Computed values

a free-standing (-111) film of 6 cation layers cut from monoclinic (P21/c) Hf0.5Zr0.5O2, Hf and Zr in alternate planes, bare, doped with 1 Ca for Hf and 1 O vacancy per 44 Å² cell, dopants in the middle layers by one-shot HSE06 on r2SCAN+rVV10 orbitals and geometries (remark: not checked against measurements) → solution energy per Ca, taking up rock-salt CaO and giving off monoclinic HfO$_2$ 1.389 eV per Ca
freestanding ($\bar{1}$11)-oriented monoclinic HfO$_2$ (P21/c) thin film with a thickness of 6 cation layers, bare, doped with 1 Ca for Hf and 1 O vacancy per 44 Å² cell, dopants in the second cation layer by one-shot HSE06 on r2SCAN+rVV10 orbitals and geometries (remark: not checked against measurements; includes a move of the O vacancy to the surface) → solution energy per Ca, taking up rock-salt CaO and giving off monoclinic HfO$_2$ 0.580 eV per Ca